Formula; Symmetry; Theory; Result
Cu5Si; P-62m; r2SCAN; "elongation of the equilibrium crystal shape 1.11; Wulff shape flatness 1; percentage area of the main crystallographic form in the equilibrium habit 43 %; weighted surface energy of the Wulff shape 1.42 J m-2; formation energy E_f of 5 nm NPs 0.079 eV per atom; sphericity (Wulff construction) 0.93"
orthorhombic SrGa₂Se₄; Cccm, orthorhombic; r2SCAN+rVV10; "elongation of the equilibrium crystal shape 1.614; Wulff shape flatness 1.02; percentage area of the main crystallographic form in the equilibrium habit 52 %; weighted surface energy of the Wulff shape 0.46 J m-2; formation energy E_f of 5 nm NPs -1.127 eV per atom; sphericity (Wulff construction) 0.88"
MgHg4Te5; I-4m2; r2SCAN+rVV10; "elongation of the equilibrium crystal shape 1; Wulff shape flatness 1.299; percentage area of the main crystallographic form in the equilibrium habit 43 %; weighted surface energy of the Wulff shape 0.29 J m-2; formation energy E_f of 5 nm NPs -0.246 eV per atom; sphericity (Wulff construction) 0.90"
orthorhombic MgZnSnO₄; Imma, orthorhombic; r2SCAN; "elongation of the equilibrium crystal shape 1.03; Wulff shape flatness 1.241; percentage area of the main crystallographic form in the equilibrium habit 32 %; weighted surface energy of the Wulff shape 1.43 J m-2; formation energy E_f of 5 nm NPs -1.998 eV per atom; sphericity (Wulff construction) 0.92"
MnRhBi3; Cmmm; r2SCAN; "elongation of the equilibrium crystal shape 1.25; Wulff shape flatness 4.746; percentage area of the main crystallographic form in the equilibrium habit 71 %; weighted surface energy of the Wulff shape 0.26 J m-2; formation energy E_f of 5 nm NPs -0.079 eV per atom; sphericity (Wulff construction) 0.61"
tetragonal La₄SnBi₂; I4̄2d, tetragonal; r2SCAN+rVV10; "elongation of the equilibrium crystal shape 1; Wulff shape flatness 1; weighted surface energy of the Wulff shape 0.96 J m-2; formation energy E_f of 5 nm NPs -0.823 eV per atom; sphericity (Wulff construction) 0.99"
Ba3ZnGe2; P21/c; r2SCAN+rVV10; "elongation of the equilibrium crystal shape 1.03; Wulff shape flatness 1.05; percentage area of the main crystallographic form in the equilibrium habit 31 %; weighted surface energy of the Wulff shape 0.62 J m-2; formation energy E_f of 5 nm NPs -0.387 eV per atom; sphericity (Wulff construction) 0.94"
triclinic Zr₁₅N₁₆; P1̄, triclinic; r2SCAN; "elongation of the equilibrium crystal shape 1.01; Wulff shape flatness 1.02; percentage area of the main crystallographic form in the equilibrium habit 34 %; weighted surface energy of the Wulff shape 1.543 J m-2; formation energy E_f of 5 nm NPs -1.736 eV per atom; sphericity (Wulff construction) 0.81"
cubic Ni₂GeO₄; Fd3̄m, cubic; r2SCAN+U; "elongation of the equilibrium crystal shape 1; Wulff shape flatness 1; percentage area of the main crystallographic form in the equilibrium habit 42 %; sphericity (Wulff construction) 0.965"
hexagonal AlZr₄N₃; P6₃/mmc, hexagonal; r2SCAN; "elongation of the equilibrium crystal shape 1.25; Wulff shape flatness 1; percentage area of the main crystallographic form in the equilibrium habit 50 %; weighted surface energy of the Wulff shape 1.94 J m-2; formation energy E_f of 5 nm NPs -1.363 eV per atom; sphericity (Wulff construction) 0.93"
orthorhombic Sc₆SiS₄; Cmcm, orthorhombic; r2SCAN; "elongation of the equilibrium crystal shape 1.18; Wulff shape flatness 1.05; percentage area of the main crystallographic form in the equilibrium habit 51 %; weighted surface energy of the Wulff shape 0.939 J m-2; formation energy E_f of 5 nm NPs -1.574 eV per atom; sphericity (Wulff construction) 0.88"
tetragonal Fe₂GaSi; P4/mmm, tetragonal; r2SCAN; "elongation of the equilibrium crystal shape 1; Wulff shape flatness 1.11; weighted surface energy of the Wulff shape 1.245 J m-2; formation energy E_f of 5 nm NPs 0.052 eV per atom; sphericity (Wulff construction) 0.92"
orthorhombic Y₃Ir; Pnma, orthorhombic; r2SCAN; "elongation of the equilibrium crystal shape 1.07; Wulff shape flatness 1.071; percentage area of the main crystallographic form in the equilibrium habit 24 %; weighted surface energy of the Wulff shape 1.12 J m-2; formation energy E_f of 5 nm NPs -0.363 eV per atom; sphericity (Wulff construction) 0.97"
triclinic Bi₄Nb₂O₁₁; P1̄, triclinic; r2SCAN; "elongation of the equilibrium crystal shape 1.04; Wulff shape flatness 1.39; percentage area of the main crystallographic form in the equilibrium habit 32 %; weighted surface energy of the Wulff shape 0.491 J m-2; formation energy E_f of 5 nm NPs -1.947 eV per atom; sphericity (Wulff construction) 0.86"
CuGa3As2Se2; P-4m2; r2SCAN+rVV10; "elongation of the equilibrium crystal shape 1; Wulff shape flatness 1.68; percentage area of the main crystallographic form in the equilibrium habit 49 %; weighted surface energy of the Wulff shape 0.70 J m-2; formation energy E_f of 5 nm NPs -0.364 eV per atom; sphericity (Wulff construction) 0.899"
tetragonal ZrTaN; P4/nmm, tetragonal; r2SCAN; "elongation of the equilibrium crystal shape 1; Wulff shape flatness 1.13; percentage area of the main crystallographic form in the equilibrium habit 41 %; weighted surface energy of the Wulff shape 2.076 J m-2; formation energy E_f of 5 nm NPs -1.014 eV per atom; sphericity (Wulff construction) 0.87"
monoclinic Ba₂Ni₅Ge₄; C2/m, monoclinic; r2SCAN+rVV10; "elongation of the equilibrium crystal shape 1.06; Wulff shape flatness 1.61; percentage area of the main crystallographic form in the equilibrium habit 40 %; weighted surface energy of the Wulff shape 1.007 J m-2; formation energy E_f of 5 nm NPs -0.320 eV per atom; sphericity (Wulff construction) 0.88"
orthorhombic Hf₂Zn₃Al₃; Pmmm, orthorhombic; r2SCAN; "elongation of the equilibrium crystal shape 1.01; Wulff shape flatness 1.021; percentage area of the main crystallographic form in the equilibrium habit 25 %; weighted surface energy of the Wulff shape 1.90 J m-2; formation energy E_f of 5 nm NPs -0.161 eV per atom; sphericity (Wulff construction) 0.97"
monoclinic Sc₅O₂; C2/c, monoclinic; r2SCAN+rVV10; "elongation of the equilibrium crystal shape 1.17; Wulff shape flatness 1.003; percentage area of the main crystallographic form in the equilibrium habit 27 %; weighted surface energy of the Wulff shape 1.40 J m-2; formation energy E_f of 5 nm NPs -1.644 eV per atom; sphericity (Wulff construction) 0.94"
tetragonal Co₈Ni; I4/mmm, tetragonal; r2SCAN; "elongation of the equilibrium crystal shape 1.007; Wulff shape flatness 1; weighted surface energy of the Wulff shape 2.41 J m-2; formation energy E_f of 5 nm NPs 0.216 eV per atom; sphericity (Wulff construction) 0.94"
orthorhombic TiSn₂; Fddd, orthorhombic; r2SCAN; "elongation of the equilibrium crystal shape 1.05; Wulff shape flatness 1.18; percentage area of the main crystallographic form in the equilibrium habit 32.7 %; weighted surface energy of the Wulff shape 0.93 J m-2; formation energy E_f of 5 nm NPs -0.041 eV per atom; sphericity (Wulff construction) 0.93"
six-layer hexagonal BaRuO₃; -; r2SCAN; "elongation of the equilibrium crystal shape 1.28; Wulff shape flatness 1; percentage area of the main crystallographic form in the equilibrium habit 71 %; weighted surface energy of the Wulff shape 1.09 J m-2; formation energy E_f of 5 nm NPs -1.929 eV per atom; sphericity (Wulff construction) 0.94"
Sc6Mg5Sn; Cmmm; r2SCAN; "elongation of the equilibrium crystal shape 1; Wulff shape flatness 1.01; weighted surface energy of the Wulff shape 1.13 J m-2; formation energy E_f of 5 nm NPs 0.022 eV per atom; sphericity (Wulff construction) 0.94"
orthorhombic LaSbSe; Pnma, orthorhombic; r2SCAN; "elongation of the equilibrium crystal shape 1; Wulff shape flatness 1.09; percentage area of the main crystallographic form in the equilibrium habit 28 %; weighted surface energy of the Wulff shape 0.603 J m-2; formation energy E_f of 5 nm NPs -1.617 eV per atom; sphericity (Wulff construction) 0.93"